Simulation summary

atomic Ir adsorbed on Ir(111) was studied in rev-vdW-DF2, where its shortest Ir_ads–Ir_surf distance equals 2.45 Å.